Q: What does r²SCAN give for NbAu4 [I4/mmm]?
A: The bulk modulus is 162 GPa.

Task: estimate the r²SCAN result for Rh3PdSn4 [Pm].
Answer: bulk modulus 123 GPa

Task: estimate the r²SCAN result for orthorhombic ZrAgZnIn [Pmmm].
Answer: bulk modulus 100 GPa

Task: estimate the r²SCAN result for tetragonal TiTa2Mn3 [P4/mmm].
Answer: bulk modulus 221 GPa

Q: What does r²SCAN give for tetragonal Fe2Rh9Ir [P4/mmm]?
A: The bulk modulus is 261 GPa.

Q: What does r²SCAN give for monoclinic Cr2Zn2Al7 [C2/m]?
A: The bulk modulus is 95 GPa.

Q: What does r²SCAN give for rhombohedral Ba2Au6InSi [R-3m]?
A: The bulk modulus is 71 GPa.

Task: estimate the r²SCAN+U result for Mn3FeCr2(PO4)6 [P1].
Answer: bulk modulus 151 GPa